crystal & symmetry & case & theory & remark & result \\
\hline
P-vacancy defect near the interface of a pseudomorphically strained In$_{0.5}$Ga$_{0.5}$As epilayer on InP(001) & - & 5.2 Å inside the InP layer from interface no. 1, 4-fold In coordination & HSE06 & one site in one model; one charge is only metastable; this method missed its lab check & mass-weighted displacement ΔQ between the charge states (+3/+1) 17.5 amu^½ Å \\
α-quartz SiO2 & P3221 & Al on Si's site next to Zr on Si's site, net spin 1 μB at charge 0 and 0 μB at charge -1 & DD-r2SCAN & the pair isn't bound at some charges & mass-weighted displacement ΔQ between the charge states (0/-1) 3.34 amu^½ Å; largest displacement of an atom between the charge states (0/-1) 0.36 Å \\
HfSiO$_4$ & I4$_1$/amd, no. 141 & $\mathrm{Si_{Hf}}$ center, M$_{tot}$ = 1 μ_B at q = -1, M$_{tot}$ = 0 μ_B at q = -2 & DD-r2SCAN & - & mass-weighted displacement ΔQ between the charge states (-1/-2) 2.25 amu^½ Å; largest displacement of an atom between the charge states (-1/-2) 0.18 Å \\
interstitial C atom in the vicinity of the SiO$_2$/Si$_3$N$_4$ interface & - & 1.3 Å into the amorphous SiO2 from interface 2, bonded to 1 N + 1 O + 1 Si at charge +2, bonded to 1 O + 2 Si at charge -2 & HSE06 & one site in one model; one charge is only metastable; the defect moves or rebonds away from this site; its depth differs with its charge; this method missed its lab check; includes rebonding & mass-weighted displacement ΔQ between the charge states (+2/0) 22.6 amu^½ Å \\